Compound; Space group; System; Theory; Remark; Result
alpha-Ga2O3; R-3c; K on Ga's site; HSE06; this charge state isn't settled; "d_min(K–O), q = +4 2.29 Å; Δr(K) from the lattice site, q = +4 1.18 Å; d_min(K–O), q = +3 2.33 Å; Δr(K) from the lattice site, q = +3 1.02 Å"
B-Nb₂O₅; -; K-on-Nb substitution; r2SCAN; -; "d_min(K–O), q = +4 2.39 Å; Δr(K) from the lattice site, q = +4 0.67 Å; d_min(K–O), q = +3 2.39 Å; Δr(K) from the lattice site, q = +3 0.61 Å; d_min(K–O), q = 0 2.40 Å; Δr(K) from the lattice site, q = 0 0.73 Å"